Computed values

Task: estimate the r2SCAN with HSE06 band edges result for a gadolinium substitutional on indium in Al₇InN₈ (Cm) (ordered alloy phase, chemical potential of gadolinium set to -3.45 eV and of indium to 0 eV, measured from their elemental values) (remark: the guest's 4f shell is frozen; not checked against measurements).
Answer: defect formation energy ΔHD,q (q = 0, EF = EV) 1.92 eV and E_form (EF at midgap) 1.92 eV

Q: What does DFT-r2SCAN give for Mn at the coincidence interface of Cu(111) with β-Si3N4(0001) (most stable site, one solute atom per 0.50 nm², matched at 9:1 surface cells, rotated by 0°, Si3N4 strained by -0.3% and -0.3%) (remark: an idealized interface, with no sites tried inside the Si3N4)?
A: The r_min(Mn–N) measured from the solute is 1.96 angstrom, the r_min(Mn–Cu) measured from the solute is 2.51 angstrom, the r_min(Mn–Si) measured from the solute is 2.55 angstrom, the q_Bader of the Mn solute is 0.81 e, the Hirshfeld magnetic moment of the manganese solute is 3.66 μB and the manganese solute atomic volume from Voronoi analysis is 12.6 Å^3.

Task: estimate the LAK on r2SCAN geometries result for a Zn atom (bonded to 6 O; to 5 O without the defect; 2.98 Å from the defect) at interstitial H (charge -1; as H on metal; nearest metals Ga at 1.6 Å, Ga at 2.2 Å, In at 2.2 Å, Ga at 2.8 Å and Zn at 3.0 Å) in InGaZnO₄ quenched into the amorphous state at 270 K ps⁻¹ (remark: such values missed their lab check; a learned potential made the glass; usually not the lowest form at this charge).
Answer: ⁶⁷Zn C_Q 24.7 MHz

Q: What does ωB97X-D3(BJ) give for the gas-phase TS connecting the reactants HfI₄ and cyclo[OSiH₂OSiH₂] with the product Hf(OSiH₂OSiH₂I)I₃ (singlet path; second reactant: a molecular model of a siloxane ring of two Si; surface modeled: silica)?
A: The imaginary-mode wavenumber (magnitude) is 128 cm⁻¹ and the overall charge on the first reactant's atoms by Hirshfeld (stockholder) partitioning is 0.09 e.

Task: estimate the a collision-limit estimate on PBE0-D3(BJ) with Lindemann falloff result for the gas-phase reaction AlH2(N(CH3)2) → AlH2(CH3NCH2) + H (remark: not checked against measurements).
Answer: upper bound on the rate constant as log10(k/s⁻¹), 300 °C, 100 Pa N₂ -15.6

Q: What does ωB97M-V//ωB97X-D3(BJ) give for the gas-phase dissociation Ta(NtBu)(NMe2)3⁺ → Ta(NMe2)3⁺ + NtBu (remark: not checked against measurements)?
A: The 0 K dissociation energy is 4.03 eV.

Q: What does r2SCAN+rVV10 give for the reaction O-H* + Hf(MeCp)2Me(OMe) → O-Hf(MeCp)2(OMe)* + CH4 (Hf(MeCp)2Me(OMe) = methoxo(methyl)bis(methylcyclopentadienyl)hafnium) at a full inhibitor layer of butanethiol (bound by BuSH + OH* → C4H9S* + H2O; 3.3 per nm²) on amorphous HfO2 with 6.7 OH per nm² (1.19 nm² cell) (remark: not checked against measurements; a surface atom is drawn up, over an unknown barrier; an unconfirmed saddle; one patch of a glass that a learned potential made)?
A: The energy of the transition state with respect to the separated reactants is 1.68 eV, the Ea from the adsorbed state is 2.73 eV and the ETS(inhibited) − ETS(uninhibited), each at its best site is 2.31 eV.

Task: estimate the PBEsol ΔSCF on r2SCAN+rVV10 geometries result for a surface Ga atom (bonded to 4 N; 1.7 Å below the surface's top heavy atom; one of 6 alike) of GaN(101̄0) with one NH₂ on each surface Ga atom and one H on each surface N atom (remark: its lab check passed, but had no case like this).
Answer: Ga 2p3/2 core-level shift with respect to the substrate line 0.11 eV

Q: What does rev-vdW-DF2 give for B₂H₆ on clean C54-TiSi₂(001) (molecular adsorption, coverage 0.64 nm⁻²) (remark: the thin slab distorts; the surface is metastable, as it has a lower form; at best metastable, as a reacted form is lower in r2SCAN+rVV10)?
A: The closest bonding distance of adsorbate B to surface Ti is 2.37 angstrom.

Q: What does scalar-relativistic LDA give for the Te–Pb pair (neutral atoms, isolated) (lowest-lying state found, central collision (b = 0), energy in the centre-of-mass frame) (remark: not checked against measurements; lacks spin-orbit coupling, which matters here)?
A: The minimum approach distance at an energy of 1 eV is 1.980 angstrom, the minimum approach distance at an energy of 3 eV is 1.919 angstrom, the minimum approach distance at an energy of 10 eV is 1.777 angstrom, the minimum approach distance at an energy of 30 eV is 1.568 angstrom and the minimum approach distance at an energy of 100 eV is 1.294 angstrom.

Task: estimate the LC-ωPBE-D3(BJ)/SMD//B3LYP-D4 result for the aqueous cleavage of the Si-C bond of SiF-CH2 at a corner of the cage Si4(CH2)6, whose other corners bear H (a cluster model of SiC) by water (competing associative path, not the lowest found, 3 extra explicit waters, pure water) (remark: this method missed its lab check).
Answer: maximum Gibbs energy rise from the reactants or any minimum to a later transition state at 25 °C 203.4 kJ mol⁻¹

Q: What does DFT-HSE06 give for the C_S + V_S pair on opposite faces of a free-standing 2H-MoS₂ monolayer?
A: The stable charge state at midgap Fermi level is 0.00 e, the highest stable charge state is 0.00 e and the q_min (stable charge states) is -1 e.

Task: estimate the RPBE ΔSCF on r2SCAN+rVV10 geometries result for an O atom (in CH3OS; bonded to S, and to Mo of the surface) of reacted MeSO3H (split into CH3OS (on Mo), O (on Mo) and OH (on Mo)) on bare Mo(110) (coverage 0.89 per nm²) (remark: not checked against measurements; other products may be lower).
Answer: core-level O 1s binding-energy shift (relative to O bonded to S in gaseous MeSO3H, after adding the adsorbate-free surface's work function) -3.32 eV

Task: estimate the LAK on r2SCAN geometries result for a Zn atom (bonded to 5 O at 1.94 to 2.39 Å) in amorphous Ga-Zn oxide (Ga:Zn = 1:1) (defect-free, quenched sample 1) (remark: such values missed their lab check; a learned potential made the glass).
Answer: ⁶⁷Zn C_Q -10.1 MHz

Task: estimate the r2SCAN on PBEsol geometries result for randomly placed Si vacancies in ZrSi2 (Cmcm) (2.9 per 100 lattice sites, or 4% of the Si sites).
Answer: approx. Zr share of PDOS(EF) 72 % and approx. Si share of PDOS(EF) 28 %

Task: estimate the binary-encounter-Bethe (BEB) theory on Hartree-Fock orbitals with an ωB97M-V threshold result for gaseous ZnEt(NHtBu) (name: (tert-butylamido)(ethyl)zinc) (remark: not checked against measurements).
Answer: total electron-impact ionization cross section at 8 eV 0.0332 Å², total electron-impact ionization cross section at 10 eV 0.417 Å², total electron-impact ionization cross section at 12 eV 1.04 Å², total electron-impact ionization cross section at 15 eV 2.80 Å², total electron-impact ionization cross section at 20 eV 7.34 Å² and total electron-impact ionization cross section at 30 eV 14.1 Å²